DFT results

Rb2PdAgF6 in I4/mmm, (100) surface, 9.2 Å film by GGA-PBEsol → surface energy 0.4 J/m²